First-principles data

1. BaOs2B2 in I4/mmm: DFT-r2SCAN energy above competing phases -23 meV/atom, states at Fermi level 0.72 per eV per atom
2. Cs1 O2 Sc1 in P6₃/mmc: r2SCAN+rVV10 energy above competing phases 77 meV/atom
3. Cd2 O6 P1 Sb1 in Cmc2₁: DFT-r2SCAN energy above competing phases -2 meV/atom
4. As4 Cu3 Mn4 in I-42m: DFT-r2SCAN energy above competing phases 27 meV/atom, states at Fermi level 0.17 per eV per atom
5. O8 V2 W1 in Cm: DFT-r2SCAN energy above competing phases 17 meV/atom
6. rock-salt ScS in Fm-3m: DFT-r2SCAN energy above competing phases 16 meV/atom, states at Fermi level 0.51 per eV per atom
7. ThAlCN in Cmcm: r2SCAN+rVV10 energy above competing phases 28 meV/atom, states at Fermi level 0.07 per eV per atom
8. F6 In1 Y1 in P-6: r2SCAN+rVV10 energy above competing phases 42 meV/atom
9. Sr2Ta2O7 in Imma: DFT-r2SCAN energy above competing phases 19 meV/atom
10. Li2 O5 Os1 in I4mm: r2SCAN+rVV10 energy above competing phases 48 meV/atom
11. Cu9 K2 S6 in Amm2: DFT-r2SCAN energy above competing phases 38 meV/atom, states at Fermi level 0.18 per eV per atom
12. Cu8 S9 Sn2 in P1: DFT-r2SCAN energy above competing phases 28 meV/atom
13. Al1 Ge1 Se1 in R-3m: r2SCAN+D4 energy above competing phases 13 meV/atom
14. Co2PtCu in R-3m: DFT-r2SCAN energy above competing phases 18 meV/atom, states at Fermi level 0.49 per eV per atom
15. Ba1 Ga2 Ir2 in I4/mmm: DFT-PBE energy above competing phases -38 meV/atom
16. O6 Sc1 Sr3 Y1 in R-3c: DFT-r2SCAN energy above competing phases 29 meV/atom
17. B2 O4 Zn1 in I-4: DFT-r2SCAN energy above competing phases 38 meV/atom